MS-PBEl predicts that delafossite CuAlO2 (R-3m) (+2% uniaxial strain along [0001]) has an elastic strain energy of 5.923 meV/atom and a uniaxial tensile stress (negative in compression) of 10.13 GPa.

Stillinger-Weber (force field) gives cinnabar-type CdTe (P3121) (+1% uniaxial strain along [1-100], other dimensions held) an elastic strain energy of 0.370 meV/atom and a uniaxial tensile stress (negative in compression) of 0.364 GPa.

DFT (PBEsol) gives ordered Ta0.5Nb0.5Mo4 (Cmmm) (biaxially strained by +2% in the (001) plane, cell otherwise fixed) an elastic strain energy of 21.40 meV/atom and a mean in-plane stress σ_∥ (positive = tensile) of 10.50 GPa.

BEEF-vdW gives AlBN2 (Pmn2_1) (under biaxial strain of -1.5% in the (001) plane) an elastic strain energy of 7.105 meV/atom and a mean in-plane stress σ_∥ (positive = tensile) of -9.270 GPa.

BLYP gives chalcopyrite magnesium silicon phosphide (uniaxial [110] strain of -2%) an elastic strain energy of 2.608 meV/atom and a uniaxial tensile stress (negative in compression) of -1.910 GPa.

PET-OMAD-S (machine-learned potential) predicts that Sc4SiSe3 (I4/mmm) (uniaxial [100] strain of -2%) has an elastic strain energy of 5.594 meV/atom and a uniaxial tensile stress (negative in compression) of -4.718 GPa.

DFT-LDA gives LaBiAl2O6 (R3) (under biaxial strain of +1% in the (0001) plane) an elastic strain energy of 2.881 meV/atom and a mean in-plane stress σ_∥ (positive = tensile) of 4.276 GPa.

MS-B86bl predicts that Fr2AgAsCl6 (Fm-3m) (under biaxial strain of +1.2% in the (001) plane) has an elastic strain energy of 0.049 meV/atom and a mean in-plane stress σ_∥ (positive = tensile) of 0.060 GPa.

DFT (PBEsol) predicts that wurtzite zinc telluride (under biaxial strain of +1% in the (11-20) plane) has an elastic strain energy of 1.644 meV/atom and a mean in-plane stress σ_∥ (positive = tensile) of 0.937 GPa.

DFT (PBEsol) gives Ga3Al2BAs6 (P3m1) (under biaxial strain of +0.8% in the (0001) plane) an elastic strain energy of 1.374 meV/atom and a mean in-plane stress σ_∥ (positive = tensile) of 1.277 GPa.

r2SCAN+D3(BJ) predicts that HfSnPtSe6 (R3) (under biaxial strain of -1.2% in the (0001) plane) has an elastic strain energy of 2.758 meV/atom and a mean in-plane stress σ_∥ (positive = tensile) of -1.494 GPa.

PET-OMat-S+D3(BJ) (machine-learned potential) gives Ti3TaNb2W3Al3 (Imm2) (under biaxial strain of +1% in the (001) plane) an elastic strain energy of 1.464 meV/atom and a mean in-plane stress σ_∥ (positive = tensile) of 1.503 GPa.